Simulation summary

When a Si$_{Te}^{0}$ center in Sc5 Si2 Te1 (space group Fmmm, orthorhombic) (32-atom cell, μ$_{i}$ = μ$_{i}$(pure element)) is calculated with MS1 (remark: doubtful: it includes the strain energy of another functional's geometry), the E$_{form}$ is 0.72 eV.
We ran r2SCAN on a C$_{i}^{0}$ center in C1 Ge5 (space group P$\bar{3}$m1, trigonal) (36-atom host supercell, Ge-rich regime) and found that its E$_{form}$ is -1.25 eV.
When a neutral Fe-on-Ta antisite in TaFe4In (space group F-43m) (24-atom cell, from the pure elements) is calculated with PBEsol, the E$_{form}$ is 1.48 eV.
We ran r2SCAN on a neutral Ru-on-Al antisite (next to 4 Al and 4 Ru) in TiRuAl2 (space group F-43m) (32-atom cell, from the pure elements) and found that its E$_{form}$ is 2.30 eV.
We ran r2SCAN on a V$_{Ga}^{0}$ center (next to 1 N) in As2 Ga5 N2 P1 (space group Cm, monoclinic) (30-atom cell, μ$_{i}$ = μ$_{i}$(pure element)) and found that its E$_{form}$ is 2.42 eV.
We ran MS-B86bl on a Cu$_{i}^{0}$ center in Cs1 K1 Mg2 Sb2 (space group P4mm, tetragonal) (24-atom cell, μ$_{i}$ = μ$_{i}$(pure element)) (remark: doubtful: it includes the strain energy of another functional's geometry) and found that its E$_{form}$ is 2.12 eV.
When a neutral C vacancy (site 3 of 3) in SnSi5C3Ge3 (space group Pmm2) (48-atom cell, from the pure elements) is calculated with PET-MAD-S 1.6 (machine-learned potential), the E$_{form}$ is 1.16 eV.
We ran r2SCAN on a neutral C-on-S antisite in Hf4C3S (space group R-3m) (32-atom cell, from the pure elements) and found that its E$_{form}$ is 2.20 eV.
When a V$_{Mg}^{0}$ center (6-fold site) in Al3 Ga1 Mg2 O8 (space group R3m, rhombohedral) (56-atom cell, μ$_{i}$ = μ$_{i}$(pure element)) is calculated with r2SCAN+rVV10 (remark: doubtful: it includes the strain energy of another functional's geometry), the E$_{form}$ is 9.49 eV.
We ran PET-MAD-S 1.6 (machine-learned potential) on a neutral Cu vacancy in AuCuNi3Sn2 (space group P1) (35-atom cell, from the pure elements) and found that its E$_{form}$ is 0.81 eV.
When a neutral Al vacancy in Fr2AlSb2 (space group C2/c) (30-atom cell, from the pure elements) is calculated with r2SCAN (remark: doubtful: a reported test of magnetic order or of stability may not show what is said of it), the E$_{form}$ is 0.74 eV.
We ran HSE06 on a neutral Sr interstitial in SrZr2Pt2 (space group I4/mmm) (25-atom cell, from the pure elements) (remark: doubtful: it includes the strain energy of another functional's geometry) and found that its E$_{form}$ is 3.77 eV.